First-principles data

Within PBEsol, a (100)-oriented CsCuF3 surface (No. 127) (9.7 Å thin film) (remark: doubtful) is found to have a WF of 5.75 eV.

A (10-10) film of CdO (about 13 Å thick, with Se for the outermost O) was studied in HSE06, where its WF equals 5.28 eV.

Within vdW-DF3-opt2, a (11-20)-oriented PdGaO2 surface (No. 166) (4.4 Å thin film) is found to have a WF of 4.72 eV.

Within HISS, a (100)-oriented Y2ScGe2 surface (No. 127) (7.3 Å thin film) is found to have a WF of 3.11 eV.

Within BLYP, a film, in (001) orientation, of ScNbGe (slab thickness of about 7 Å, indexed in the ordered cell, Sc atoms nearest the surface replaced with La) is found to have a WF of 2.42 eV.

a (001)-oriented NbFeGe surface (No. 62) (10.5 Å thin film) was studied in HSE06, where its WF equals 4.04 eV.

Within r2SCAN, the (0001) surface of CaAu3Zn3 (P63/m) (6.3 Å film) is found to have a WF of 3.51 eV.

a (110)-oriented L21 ScPt2In surface (11.5 Å thin film) was studied in BLYP, where its WF equals 3.50 eV.

Within r2SCAN-L, a (100)-oriented ZrNbNiSi2 surface (No. 12) (8.7 Å thin film) is found to have a WF of 3.80 eV.

Within r2SCAN, a (10-10)-oriented SrPd2Al surface (No. 194) (11.3 Å thin film) is found to have a WF of 3.31 eV.

The (001) surface of Co2PtNi2 (C2/m) (8.1 Å film) was studied in r2SCAN, where its WF equals 4.26 eV.

Within HSE06, a (110)-oriented HfTa2Mn3 surface (No. 123) (8.6 Å thin film) is found to have a WF of 4.56 eV.

Within OFR2, a (010) film of AgF2 (about 11 Å thick, with I for the outermost F) is found to have a WF of 4.96 eV.

Within HSE06, a (10-10)-oriented LaPdCd surface (No. 189) (19.8 Å thin film) is found to have a WF of 2.89 eV.

Within r2SCAN, the (10-11) surface of Ta6Al7 (R-3m) (8.7 Å film) is found to have a WF of 3.99 eV.

Within rMS-RPBEl, a (100)-oriented CaPt2AlGe surface (No. 129) (6.1 Å thin film) is found to have a WF of 3.82 eV.